The (001) surface of Zr6N2O (Pnnm) (4.9 Å film) was studied in HISS, where its vacuum work function equals 3.18 eV.

A (10-10) film of Zr3C2N (about 8 Å thick ({211} on the underlying cubic axes), with O for the outermost C) was studied in PBEsol, where its vacuum work function equals 3.54 eV.

Within HSE06, rhombohedral Sc₂Au₄ZnGa(101̄0) (R3̄m, rhombohedral) (4.0 Å thick layer) is found to have a vacuum work function of 3.86 eV.

tetragonal V₄Al₅(001) (I4/mmm, tetragonal) (5.3 Å thick layer) was studied in r²SCAN+rVV10, where its vacuum work function equals 4.39 eV.

Within HSE12s, the (110) surface of Mg3La4Ge (P4/mmm) (5.6 Å film) is found to have a vacuum work function of 3.33 eV.

Within PBEsol, trigonal Ru₂Rh(0001) (P3̄m1, trigonal) (12.8 Å thick layer) is found to have a vacuum work function of 5.18 eV.

r-TiAl₂(001) (6.0 Å thick layer) was studied in r2SCAN, where its vacuum work function equals 4.34 eV.

Within PBEsol, tetragonal HfRuPdGa(100) (I4̄m2, tetragonal) (6.3 Å thick layer) is found to have a vacuum work function of 4.28 eV.